Simulation summary

A surface Ru atom (bonded to 6 Al and 4 Ru, and to O of the adsorbate; 0.1 Å above the adsorbate-free surface's top heavy atom) beside intact adsorbed iPrOH on bare RuAl (110) substrate (adsorption density 1.00 nm⁻²) was studied in r²SCAN ΔSCF on r²SCAN+rVV10 geometries (remark: its lab check passed, but had no case like this), where its EB(Ru 3d5/2) − EB(substrate Ru 3d5/2) equals 0.13 eV, its initial-state contribution to the Ru 3d5/2 core-level shift relative to the substrate peak equals 0.27 eV and its final-state contribution to the Ru 3d5/2 core-level shift relative to the substrate peak equals -0.14 eV.